## AgCu2 (space group I4/mmm)
HSE06 results
theoretical band gap: 0.00 eV

## Au6CuIn2 (space group P42/mnm), (001) surface, 8.0 Å film
PBEsol results
theoretical band gap: 0.00 eV

## K2NaNbSe4 (space group I-42m), (100) surface, 15.9 Å film
HISS results
remark: doubtful: the cells may differ in a second way, such as a distortion that only some of them made, so their differences needn't come from the stated change
theoretical band gap: 2.81 eV

## C4 Mg1 N8 Zn3 (space group No. 166)
DSH results
theoretical band gap: 4.61 eV

## Ir1 Sn1 Sr1 Zn1 (space group No. 160), (11-20) slab, 8.8 Å film
HSE06 results
remark: doubtful
theoretical band gap: 0.25 eV

## Ir2 Sn3 (space group No. 15), (100) slab, 9.9 Å film
HSE12 results
theoretical band gap: 0.00 eV

## Al1 Rb1 Se2 (space group No. 40)
N12-SX results
theoretical band gap: 3.59 eV

## Mg5 Ta2 Zr2 (space group No. 71)
SG4 results
theoretical band gap: 0.00 eV

## Sr2Ag2NiO2Se2 (space group I4/mmm), (100) surface, 4.0 Å film
HISS results
theoretical band gap: 0.00 eV

## As5 Hf1 La4 (space group No. 79), (110) slab, 13.3 Å film
HSE06 results
theoretical band gap: 0.00 eV

## F4 In2 Pb1 (space group No. 139), two-dimensional crystal, 3 layers
r²SCAN results
theoretical band gap: 1.15 eV

## Al2 Pt3 (space group No. 194)
HSE06 results
theoretical band gap: 0.00 eV

## Bi2 I2 S1 Te1 (space group No. 6), two-dimensional crystal, 2 layers
GW (G₀W₀@PBEsol) results
theoretical band gap: 1.91 eV

## Co1 Sn1 Ti4 (space group No. 124), (101) slab, 6.0 Å film
PBEsol results
theoretical band gap: 0.00 eV

## Co1 O6 Se1 Sr1 (space group No. 149), (11-20) slab, 9.7 Å film
r2SCAN+rVV10 results
theoretical band gap: 0.58 eV

## Nb3WNi4Ge4 (space group Pm)
HSE06 results
theoretical band gap: 0.00 eV